Computed values

Within r2SCAN ΔSCF, an In atom (neighbours O at 2.04, 2.06, 2.15, 2.20, 2.53 and 2.59 Å; nearest metal Zn at 2.98 Å) in low-density amorphous structure of InGaZnO4 at 5.53 grams per cubic centimetre (defect-free quenched configuration #4) (remark: not checked against measurements; a learned potential made the glass) is found to have a ΔBE(In 3d) relative to the In mean in the defect-free film of 0.11 eV.
An In atom (with a share of the trapped electrons; neighbours O at 2.17, 2.21, 2.30, 2.34 and 2.39 Å; nearest metal Zn at 3.11 Å; 2.78 Å from the defect) at interstitial H (charge -1; as a hydroxyl; nearest metals Zn at 2.4 Å, In at 2.6 Å, In at 2.7 Å, In at 2.7 Å and In at 2.8 Å) in amorphous 5:1:3 indium-gallium-zinc oxide was studied in r2SCAN ΔSCF (remark: not checked against measurements; a learned potential made the glass; it may ionize in a larger cell; metals trap two of the electrons, and in HSE06 such forms are almost never as stable as charge +1; without the cell's charged background, about 0.2 eV higher per unit of positive charge), where its ΔBE(In 3d) relative to the In mean in the defect-free film equals -0.11 eV.
An In atom (neighbours O at 2.07, 2.10, 2.10, 2.14 and 2.43 Å; nearest metal Ga at 3.38 Å; 2.8 Å from the defect) at interstitial H (charge +1; as a hydroxyl; nearest metals In at 2.5 Å, In at 2.8 Å, In at 2.9 Å, In at 3.1 Å and In at 3.1 Å) in amorphous 3:1:1 indium-gallium-zinc oxide was studied in r2SCAN ΔSCF (remark: not checked against measurements; a learned potential made the glass; without the cell's charged background, about 0.2 eV higher per unit of positive charge), where its ΔBE(In 3d) relative to the In mean in the defect-free film equals 0.54 eV.
An In atom (with a share of the trapped electrons; neighbours O at 2.10, 2.11 and 2.16 Å; nearest metal Zn at 2.65 Å; 2.86 Å from the defect) at interstitial H (charge -1; as a hydroxyl; nearest metals In at 2.6 Å, In at 2.8 Å, Zn at 2.8 Å, In at 2.9 Å and Zn at 3.0 Å) in amorphous 4:2:3 indium-gallium-zinc oxide was studied in LAK ΔSCF on r2SCAN geometries (remark: not checked against measurements; a learned potential made the glass; it may ionize in a larger cell; metals trap two of the electrons, and in HSE06 such forms are almost never as stable as charge +1; without the cell's charged background, about 0.2 eV higher per unit of positive charge), where its ΔBE(In 3d) relative to the In mean in the defect-free film equals -0.89 eV.
The complex formed by F in an interstitial position and H in an interstitial position in bixbyite In2O3 (charge 0, atom: In with 5 O at 2.11 to 2.21 Å and 1 F at 2.14 Å, 2.1 Å from the defect) was studied in r2SCAN ΔSCF (remark: such values missed their lab check, which had only other elements), where its In 3d binding energy shift with respect to the corresponding site in the pristine bulk equals 0.09 eV, its In 3d core-level binding energy shift relative to the average over In sites in the perfect crystal equals 0.10 eV, its initial-state In 3d binding-energy shift with respect to the corresponding site in the pristine crystal equals 0.02 eV and its screening contribution to the In 3d binding-energy shift with respect to the corresponding site in the pristine crystal equals 0.07 eV.
Within HSE06 ΔSCF on r2SCAN geometries, a random atom in amorphous 5:1:6 indium-gallium-zinc oxide (pristine structure) (remark: not checked against measurements; a learned potential made the glass) is found to have an In 3d BE shift vs. the defect-free film's In mean (average of 8 sites) of -0.04 eV, a lowest of 8 site-resolved indium 3d binding-energy shifts, with the indium mean in the defect-free film taken as zero of -0.38 eV, an In 3d core-level binding energy shift relative to the In average in the defect-free film (maximum over 8 sites) of 0.18 eV, a 1σ width of the In 3d core-level shift (CLS) distribution for 8 sites of 0.19 eV, an In 3d ⟨ΔEb⟩ over the 4 sites with bonds to 5 O (zero at the mean In binding energy of the film without defects) of -0.02 eV and an In 3d ⟨ΔEb⟩ over the 4 sites with bonds to 6 O (zero at the mean In binding energy of the film without defects) of -0.07 eV.
An In atom (neighbours O at 2.15, 2.18, 2.20, 2.20, 2.28 and 2.32 Å; nearest metal In at 3.18 Å; 3.63 Å from the defect) at interstitial H (charge +1; as a hydroxyl; nearest metals In at 2.5 Å, In at 2.6 Å, In at 2.6 Å, In at 2.9 Å and In at 3.1 Å) in amorphous 10:1:1 indium-gallium-zinc oxide was studied in HSE06 ΔSCF on r2SCAN geometries (remark: not checked against measurements; a learned potential made the glass; without the cell's charged background, about 0.2 eV higher per unit of positive charge), where its ΔBE(In 3d) relative to the In mean in the defect-free film equals -0.09 eV.
An In atom (neighbours O at 2.07, 2.12, 2.16, 2.22, 2.42 and 2.48 Å; nearest metal Ga at 3.01 Å; 2.65 Å from the defect) at an O vacancy (charge +2; the missing O was bonded to 2 In and 1 Ga; nearest metals Ga at 2.5 Å, In at 2.5 Å, In at 2.6 Å, Ga at 2.7 Å and In at 3.4 Å) in non-crystalline In-Ga oxide of metal composition In:Ga = 1:1 was studied in LAK ΔSCF on r2SCAN geometries (remark: not checked against measurements; a learned potential made the glass; without the cell's charged background, about 0.2 eV higher per unit of positive charge), where its ΔBE(In 3d) relative to the In mean in the defect-free film equals 0.46 eV.